Computed values

Formula & Space group & System & experiment & Functional & Remark & Result \\
\hline
Zn₂InGa₃O₈ (zinc indium gallium oxide) & R3̄m, rhombohedral & - & - & DFT-PBEsol & - & Voigt–Reuss–Hill shear modulus 75.15 GPa; isotropic Young's modulus in the Voigt–Reuss–Hill (VRH) scheme 196.9 GPa; elastic stiffness constant C11 281.8 GPa; elastic stiffness constant C12 120.2 GPa; elastic stiffness constant C13 108.8 GPa \\
barium azide & Fddd, orthorhombic & - & - & SevenNet-0 (machine-learned potential) & without LO-TO splitting & ω_max(Γ) 2174 cm^-1 \\
Rb₂BiSbO₄ & C2, monoclinic & +3% axial strain in the [100] direction & - & DFT-r2SCAN & - & frequency of the lowest Γ-point optical mode (negative values denote imaginary frequencies) 56.91 cm^-1; relative permittivity εr (electronic contribution, averaged over directions) 3.564; n∞ (orientational average) 1.888 \\
BaAg₂SiSe₄ & I222, orthorhombic & - & - & PET-OMat-S (machine-learned potential) & - & average volume per atom 27.3 Å³ per atom \\
NaPt₂Te₃ (sodium platinum telluride) & R3̄m, rhombohedral & - & - & DFT-r2SCAN & without LO-TO splitting & ω_max(Γ) 184 cm^-1 \\
As₂SSe₂ & R3̄m, rhombohedral & - & As2SSe2 (amorphous): optical gap = 1.62 eV (298 K, photon energy where absorption coefficient is about 8 cm-1, optical transmission) & optB86b-vdW & - & computed band-gap energy 0.32 eV \\
niobium digermanide & Fddd, orthorhombic & - & - & DFT-HSE06 & - & K0 155 GPa \\
V₂Sn intermetallic & I4/mmm, tetragonal & -1% equibiaxial strain in (100) & - & GAM & - & density of states within about 0.2 eV of the Fermi energy 0.717 states/eV per atom; Fermi velocity averaged over the Fermi surface 3.224 10⁵ m/s; strain energy 3.003 meV/atom; average of the two in-plane principal stresses (tension taken as positive) -2.648 GPa \\
Sc₈Zr₂ZnHg intermetallic & I4/mmm, tetragonal & +2% axial strain in the [110] direction & - & DFT-HSE06 & - & computed band-gap energy 0.00 eV \\
GaAlInBP₄ & Pm, monoclinic & - & - & DFT-HSE06 & - & computed band-gap energy 1.21 eV \\
cadmium silicon phosphide chalcopyrite & - & +2.4% axial strain in the [110] direction & - & DFT-PBEsol & - & average volume per atom 21.1 Å³ per atom \\
BaMg2Pb3S6 & C2/m & - & - & DFT-PBEsol & - & effective mass of electrons 0.27 m_0 \\
Ga₄BAs₅ & I4̄m2, tetragonal & at the lattice parameters of Ga₄BP₅ & - & DFT-r2SCAN & without LO-TO splitting & ω_max(Γ) 637 cm^-1 \\
Co₂AlGe₂ (cobalt aluminum germanide) & P3̄m1, trigonal & -1% equibiaxial strain in (0001) & - & DFT (LDA) & - & average volume per atom 12.8 Å³ per atom \\
ZrCo₂Sb₂ (zirconium cobalt antimonide) & I4/mmm, tetragonal & - & - & DFT-PBEsol & without LO-TO splitting & ω_max(Γ) 289 cm^-1 \\
GeSbS₃ & R3̄, rhombohedral & - & - & HSE06+D3(BJ) & - & computed direct gap Eg,dir 1.034 eV; harmonic mean of the directional hole effective masses 0.603 m_0 \\
Ba₄PBiO & I4mm, tetragonal & - & - & DFT-PBEsol & - & effective mass of electrons 0.18 m_0 \\
WSiO₄ & I4₁md, tetragonal & at the lattice parameters of RuWO₄ & - & DFT-PBEsol & - & density of states within about 0.4 eV of the Fermi energy 0.588 states/eV per atom \\
NbMo₄ intermetallic & P1̄, triclinic & - & - & optB88-vdW & - & density of states within about 0.4 eV of the Fermi energy 0.567 states/eV per atom \\
Zn2SiO4 & P-3m1 & - & - & DFT-r2SCAN & - & κl,avg (300 K) 2.218 W/(m·K); κL (⊥ c, 300 K) 1.715 W/(m·K); κl,avg (300 K, no isotope scattering) 2.232 W/(m·K) \\
InHAt₂ & P6₃/mmc, hexagonal & - & - & rVV10 & - & average volume per atom 29.1 Å³ per atom \\
TaTi₂MoP₄ (tantalum titanium molybdenum phosphide) & Pmm2, orthorhombic & - & - & r²SCAN+D3(BJ)-ATM & - & density of states within about 0.2 eV of the Fermi energy 0.476 states/eV per atom; spin polarization P close to the Fermi level -18.98 %; maximum site-projected spin moment 0.328 μ_B \\
InAlB₂P₄ & Pmm2, orthorhombic & pressure: 10 GPa & - & GW (G0W0@HSE06) & - & computed band-gap energy 0.84 eV \\
KNaPb₂Br₆ (potassium sodium lead bromide) & R3, rhombohedral & +2.4% axial strain in the [11̄00] direction & - & DFT-HSE06 & - & computed direct gap Eg,dir 3.559 eV \\